Computed values

TiV2Au (space group F-43m) by vdW-DF-cx -> calculated electronic band gap 0.0 eV
CdZn4S4Se (space group Imm2) by HSE06 -> calculated electronic band gap 2.7 eV
In₇Sb₂ (space group P3̄1m, No. 162) by MS-PBEl -> volume per atom 27 Å³ per atom
VNi (space group P2₁/m, No. 11), +0.8% [010] uniaxial strain by HSE12s -> volume per atom 11 Å³ per atom